{"compound": "β-Ga2O3", "space_group": "C2/m", "system": "Be on Ga's site next to Zr on Ga's site, charge 0, at a 4-fold site of Ga and a 6-fold site of Ga, C1 symmetry", "method": "HSE06 at r2SCAN's lattice", "average distance between the defect Be atom and 2 neighboring O atoms [Å]": 1.650}